Q: What does transition-state theory on HSE06-D3(BJ)//r2SCAN+rVV10 give for H2 adsorbed on methylated amorphous SiO2 (a model of SiOCH), with 2.8 Si-CH3 and 1.4 OH per nm², carrying the product of O-H* + Ru(dmpd)2 → O-Ru(dmpd)* + Hdmpd (1.45 nm² cell) (remark: not checked against measurements; one patch of a glass that a learned potential made; the precursor's own reaction is doubtful; the slab may have a lower form)?
A: The Arrhenius activation energy of molecular desorption (250 °C) is 0.44 eV, the log10 of the rate constant of molecular desorption in s⁻¹ (150 °C) is 10.1, the log10 of the rate constant of molecular desorption in s⁻¹ (250 °C) is 11.1, the log10 of the rate constant of molecular desorption in s⁻¹ (350 °C) is 11.8 and the log10 of the rate constant of molecular desorption in s⁻¹ (450 °C) is 12.3.

Q: What does transition-state theory on rev-vdW-DF2//r2SCAN+rVV10 give for HfCl4 adsorbed on a full inhibitor layer of imidazole (bound by imidazole → C3H3N2* + ½ H2; 4.4 per nm²) on bare Ru(0001) surface (1.57 nm² cell) (remark: not checked against measurements; with estimated vibrations)?
A: The Arrhenius activation energy of molecular desorption (250 °C) is 1.30 eV, the log10 of the rate constant of molecular desorption in s⁻¹ (150 °C) is 1.5, the log10 of the rate constant of molecular desorption in s⁻¹ (250 °C) is 4.4 and the log10 of the rate constant of molecular desorption in s⁻¹ (350 °C) is 6.4.

Task: estimate the transition-state theory on r2SCAN+rVV10 result for tetrakis(dimethylamido)hafnium adsorbed on a full inhibitor layer of (3-aminopropyl)triethoxysilane (bound by APTES → SiC7H18NO2* + C2H5O*; 1.3 per nm²), less one molecule per cell, on bare W(110) (1.48 nm² cell) (remark: not checked against measurements; the inhibitors move aside, over an unknown barrier; with estimated vibrations).
Answer: Arrhenius activation energy of molecular desorption (250 °C) 2.60 eV, log10 of the prefactor of molecular desorption in s⁻¹ (250 °C) 23.7, log10 of the rate constant of molecular desorption in s⁻¹ (150 °C) -7.4, log10 of the rate constant of molecular desorption in s⁻¹ (250 °C) -1.4 and log10 of the rate constant of molecular desorption in s⁻¹ (350 °C) 2.6

Task: estimate the transition-state theory on rev-vdW-DF2//r2SCAN+rVV10 result for trichloro(cyclopentadienyl)hafnium adsorbed on a full inhibitor layer of butanethiol (bound by BuSH + OH* → C4H9S* + H2O; 3.3 per nm²) on a-HfO2 slab with 6.7 surface OH per nm² (1.19 nm² cell) (remark: not checked against measurements; one patch of a glass that a learned potential made; with estimated vibrations).
Answer: Arrhenius activation energy of molecular desorption (250 °C) 1.16 eV, log10 of the rate constant of molecular desorption in s⁻¹ (150 °C) 5.1, log10 of the rate constant of molecular desorption in s⁻¹ (250 °C) 7.7 and log10 of the rate constant of molecular desorption in s⁻¹ (350 °C) 9.5

Task: estimate the transition-state theory on optB88-vdW//r2SCAN+rVV10 result for bis(ethylcyclopentadienyl)ruthenium adsorbed on a full inhibitor layer of pentanenitrile (bound by BuCN → C5H8N* + ½ H2; 2.8 per nm²), less one molecule per cell, on bare TiN(100) surface (1.78 nm² cell) (remark: not checked against measurements; its electronic state is in doubt; with estimated vibrations).
Answer: Arrhenius activation energy of molecular desorption (250 °C) 1.50 eV, log10 of the rate constant of molecular desorption in s⁻¹ (150 °C) 0.4, log10 of the rate constant of molecular desorption in s⁻¹ (250 °C) 3.8 and log10 of the rate constant of molecular desorption in s⁻¹ (350 °C) 6.1